Simulation summary

compound & symmetry & case & functional & remark & result \\
\hline
c-Si & - & Ag substitutional, net spin 1 μB at charge 0 and 2 μB at charge -1 & HSE06 hybrid DFT & the spin is unsure; such barriers missed their lab check, and real ones can be far lower & Marcus barrier for conduction-band electron capture by the 0 charge state 0.36 eV \\
quartz (SiO$_2$) & P3$_2$21 & silicon–oxygen divacancy, net spin 0 μB at charge +2 and 1 μB at charge +1, in a metastable form at charge +2 & r2SCAN meta-GGA & a lower electronic state was found; it has rearranged away from the named sites; one charge is never the lowest (negative U); an unsure charge correction; other motions may carry the capture; the carrier changes its orbital on the way; one vibration describes it poorly; less sure for a partly filled level; one charge would lose its carrier to a band; from an extrapolated curve; such barriers missed their lab check, and real ones can be far lower & Marcus barrier for conduction-band electron capture by the +2 charge state 0.81 eV \\
monoclinic HfO$_2$ & P2$_1$/c & N at an interstitial site complexed with H at an interstitial site, net spin 1 μB at charge +3 and 0 μB at charge +2, in a metastable form at charge +2 & HSE06 hybrid DFT & the pair isn't bound at some charges; other motions may carry the capture; such barriers missed their lab check, and real ones can be far lower & Marcus barrier for conduction-band electron capture by the +3 charge state 0.49 eV \\
4H-SiC & - & silicon divacancy, on the quasi-cubic site of Si and the quasi-cubic site of Si, net spin 2 μB at charge 0 and 3 μB at charge -1 & DD-r²SCAN & the same atoms are lower as another defect; the spin is unsure; may be a broken-symmetry spin state; other motions may carry the capture; such barriers missed their lab check, and real ones can be far lower & Marcus barrier for conduction-band electron capture by the 0 charge state 0.88 eV \\